Computed values

[DFT-r2SCAN] MnRhPdZn (F-43m, cubic): largest local spin moment inside an integration sphere = 4.00 μB
[DFT-r2SCAN] Zn2Ti3O8 (P4_332, cubic): EFG tensor eigenvalue Vzz for Zn = 0.35 ×10²¹ V/m², EFG asymmetry parameter η at the Zn site = 0.00, absolute value of eQV_zz/h at the zinc nucleus = 1.02 MHz, highest NQR transition frequency for Zn = 0.307 MHz, EFG tensor eigenvalue Vzz for Ti = -4.16 ×10²¹ V/m², EFG asymmetry parameter η at the Ti site = 0.14